Simulation summary

MS2 gives Ga2AlNAs2 (Cm) a density of states within about 0.2 eV of the Fermi level of 0.020 states/eV per atom.

DFT-PBE gives intermetallic TaW2 (Fmmm) (-0.75% biaxial strain parallel to (001)) a density of states within about 0.2 eV of the Fermi level of 0.450 states/eV per atom, a mean Fermi velocity of 7.595 10⁵ m/s, an energy relative to the unstrained cell of 2.420 meV/atom and a mean in-plane stress, positive in tension of -3.191 GPa.

DFT-PBEsol predicts that the barium antimonide BaSb2 (P21/m) (under uniaxial strain of +1.5% in the [010] direction) (remark: doubtful) has a density of states within about 0.2 eV of the Fermi level of 0.151 states/eV per atom.

DFT (LDA) gives MoReSe4 (P-6m2) a density of states within about 0.2 eV of the Fermi level of 0.622 states/eV per atom and a largest spin moment on one atom of 0.000 μB.

DFT (r2SCAN) gives intermetallic RuCoAl2 (Fm-3m) (under uniaxial strain of -2.4% in the [111] direction) a density of states within about 0.2 eV of the Fermi level of 0.367 states/eV per atom, a mean Fermi velocity of 6.189 10⁵ m/s, an energy relative to the unstrained cell of 8.055 meV/atom and a uniaxial stress, positive in tension of -9.035 GPa.

DFT-PBEsol predicts that GeBiGaS4 (I-4m2) (at 1.5 GPa) has a density of states within about 0.2 eV of the Fermi level of 0.162 states/eV per atom.

WC gives intermetallic Li2Ag (P6/mmm) a density of states within about 0.2 eV of the Fermi level of 0.363 states/eV per atom, a mean Fermi velocity of 7.957 10⁵ m/s and an elastic constant C12 of 25.79 GPa.

optB88-vdW predicts that intermetallic Nb3W4 (Cm) (remark: doubtful: the differences between the cells may be largely numerical noise or rounding) has a density of states within about 0.2 eV of the Fermi level of 0.525 states/eV per atom.

DFT-PBEsol predicts that LiSb2 (Cmcm) (remark: doubtful) has a density of states within about 0.2 eV of the Fermi level of 0.396 states/eV per atom.

DFT (r2SCAN) predicts that Fe (Fm-3m) (-0.8% biaxial strain parallel to (001)) (remark: doubtful) has a density of states within about 0.2 eV of the Fermi level of 1.518 states/eV per atom and a mean Fermi velocity of 3.910 10⁵ m/s.

PBE+D3(BJ) gives WVS2Se2 (P-6m2) (+2% uniaxial strain along [1-100]) a density of states within about 0.2 eV of the Fermi level of 0.420 states/eV per atom, a spin polarisation near the Fermi level of -47.10 %, a largest spin moment on one atom of 0.673 μB, an energy relative to the unstrained cell of 4.032 meV/atom and a uniaxial stress, positive in tension of 3.557 GPa.

DFT-PBE gives intermetallic PtCu2Al (Cmmm) a density of states within about 0.2 eV of the Fermi level of 0.379 states/eV per atom and a mean Fermi velocity of 6.544 10⁵ m/s.